a single W atom adsorbed at an A-type, square-microfaceted step of Cu(111) was studied in transition-state theory on PBEsol with r2SCAN+rVV10's prefactor (remark: the same calculation in r2SCAN+rVV10 missed its lab check on barriers; the adatom is metastable, as it's lower once it enters or rearranges the surface; the prefactor is assumed, and may be tenfold off; only a scale, as the barrier is under 3 kT), where its interlayer mass-transport rate per path, exchange mechanism, downward, at 25 °C equals 7e+11 s⁻¹, its interlayer mass-transport rate per path, exchange mechanism, downward, at 100 °C equals 7.8e+11 s⁻¹, its interlayer mass-transport rate per path, exchange mechanism, downward, at 250 °C equals 8.7e+11 s⁻¹ and its interlayer mass-transport rate per path, exchange mechanism, downward, at 400 °C equals 9.3e+11 s⁻¹.